Computed values

Calculations on the (310) surface of Ga4Sb3As (P-43m) with r2SCAN+rVV10 yield a surface energy of 0.78 J/m2.
With r²SCAN, we obtain for the (112) surface of KHf2N3 (I4/mmm, #139) a surface energy of 1.70 J/m2.
Calculations on the (10-2) surface of zinc titanium nitride (P2_1, #4) with r2SCAN+rVV10 yield a surface energy of 1.75 J/m2.
With r2SCAN+rVV10, we obtain for the (11-20) surface of CaMgSnTe3 (P3m1) a surface energy of 0.58 J/m2.
Calculations on the (10-12) surface of YPdSb (P63mc) with r2SCAN+rVV10 yield a surface energy of 1.25 J/m2.
Calculations on the (110) surface of W3Cu2SiC (Fd-3m, #227) with r²SCAN yield a surface energy of 3.03 J/m2.
Calculations on the (001) surface of LiRh2O4 (P21/c) with r²SCAN yield a surface energy of 1.06 J/m2.
With r2SCAN+U+rVV10, we obtain for the (111) surface of cuprite (dicopper oxide) a surface energy of 0.98 J/m2.
With GGA-PBEsol, we obtain for the (010) surface of BaIrAs2 (Cmcm, #63) a surface energy of 0.67 J/m2.
Calculations on the (01-11) surface of BeTiN2 (P3m1) with r²SCAN (remark: may be polar) yield a surface energy of 1.55 J/m2.
Calculations on the (110) surface of YHf2Re6 (I4_1/amd, #141) with r²SCAN yield a surface energy of 2.89 J/m2.
With r²SCAN, we obtain for the (13-44) surface of Cu6Hg3As4S12 (R3, #146) (remark: may be polar) a surface energy of 0.32 J/m2.